Compound & Space group & Theory & Remark & Result \\
\hline
RhTiSi & P6₃/mmc, hexagonal & PBEsol+SOC & - & density of states within about 0.2 eV of the Fermi level 0.660 states/eV per atom \\
H2AlBr5 & P1 & rev-vdW-DF2 & doubtful & hole mass (harmonic mean over directions) 3.888 m_e \\
chalcopyrite CdSiAs2 & I-42d & HSE06 & - & lowest optical phonon at the zone centre (negative if imaginary) 52.57 cm⁻¹ \\
BaSiP₂O₈ & C2/m, monoclinic & r2SCAN & - & lowest optical phonon at the zone centre (negative if imaginary) 88.59 cm⁻¹; mean electronic relative permittivity 2.724; long-wavelength refractive index (mean over directions) 1.651 \\
MgAgAs-type NiLuSb & - & LDA & - & formation energy -0.9 eV/atom \\
Sr₃SeO₆ & R-3, rhombohedral & r2SCAN & - & electron effective mass 0.56 m_e \\
Zn₆S₅Se & Pmm2, orthorhombic & r2SCAN & - & lattice constant a 3.843 Å; lattice constant b 11.54 Å; lattice constant c 5.431 Å; density 4.356 g/cm³; mean distance to the nearest neighbour 2.342 Å \\
Co₂Ta & P-1, triclinic & r2SCAN & doubtful: the cell isn't fully relaxed & magnetic moment 0.4 μB/atom \\